Calculated properties

formula & symmetry & system & functional & remark & result \\
\hline
Zn5SeTe4 & Cm & +2% uniaxial strain along [001] & GGA-PBEsol & - & orientationally averaged effective hole mass (harmonic average) 0.185 m_e; strain energy E$_{s}$ 2.605 meV/atom; longitudinal stress in uniaxial tension (+) or compression (−) 1.641 GPa \\
F$_{5}$LaSr & P4/mmm & - & r²SCAN & - & orientationally averaged effective hole mass (harmonic average) 2.706 m_e \\
GeSb4Se7 & P-3m1 & - & r²SCAN+rVV10 & doubtful: the gap is so narrow that the bands may be inverted & orientationally averaged effective hole mass (harmonic average) 0.173 m_e \\
As$_{2}$TeZn & R3m & +0.5% isotropic strain within the (0001) plane & r²SCAN+D3(BJ) & - & orientationally averaged effective hole mass (harmonic average) 0.268 m_e; strain energy E$_{s}$ 0.395 meV/atom; avg. in-plane stress (+ = tension) 0.575 GPa \\
O$_{7}$Si$_{2}$Y$_{2}$ & Fd$\bar{3}$m & ε_[110] = -0.5%, uniaxial & mTASK & doubtful & orientationally averaged effective hole mass (harmonic average) 1.560 m_e \\
Hf3SSe5 & P31m & - & vdW-DF2 & - & orientationally averaged effective hole mass (harmonic average) 0.695 m_e; arithmetic mean of the Voigt and Reuss shear moduli 17.98 GPa; Hill-averaged Young's modulus 44.70 GPa; single-crystal elastic constant C11 105.4 GPa; single-crystal elastic constant C12 21.37 GPa \\
ordered PbCdS$_{0.5}$Se$_{1.5}$ & R3m & - & GGA-PBEsol & - & orientationally averaged effective hole mass (harmonic average) 0.619 m_e \\
Ag$_{3}$F$_{7}$Ge & R3m & fixed Ag$_{3}$TiF$_{7}$ cell & DFT-LDA & doubtful & orientationally averaged effective hole mass (harmonic average) 3.013 m_e \\